Simulation summary

| formula | symmetry | case | method | surface energy σ [J m⁻²] |
|---|---|---|---|---|
| strontium aluminate (SrAl2O4) | P63, #173 | (10-10) surface, terminated by 2 O over O | r²SCAN | 1.6 |
| Ta3Ge | I-4 | (110) surface, ending in Ta over Ta, Ta and Ge | r²SCAN | 2.2 |
| ScTaGe | P4/nmm | (100) surface, ending in ScTaGe over ScTaGe | r²SCAN | 2.1 |
| calcium chromium niobium oxide Ca2CrNbO6 | P21/c, #14 | (10-1) surface, terminated by 2 O over O | r2SCAN+U | 1.5 |
| magnesium nickel oxide MgNiO2 | P4/mmm, #123 | (110) surface, terminated by MgNiO2 over MgNiO2 | r2SCAN+U | 1.1 |
| SrTi(BO3)2 | R-3 | (01-12) surface, ending in half a plane of O over B, O, half a plane of O and SrTi | r²SCAN | 0.8 |
| bismuth rhodium sulfide BiRhS | P213, #198 | (110) surface, terminated by S over Rh | r²SCAN | 1.1 |
| silver cadmium gallium telluride AgCd2GaTe4 | I-42m, #121 | (001) surface, terminated by a half layer of Cd over 2 Te | r2SCAN+rVV10 | 0.5 |